DFT results

hexagonal Al3NiTm3Si2 in P-62m was studied in r²SCAN (remark: 4f moments left out), where its magnetization M equals 0.00 Bohr magnetons per atom.